First-principles data

DFT-PBEsol predicts that sodium ruthenium bromide (Na₂RuBr₆) (#225) has a formation energy per atom of -0.90 eV/atom. DFT-PBEsol predicts that hafnium zirconium vanadium nitride (HfZr₄VN₆) (#156) (remark: not the ground state; doubtful) has a formation energy per atom of -1.76 eV/atom.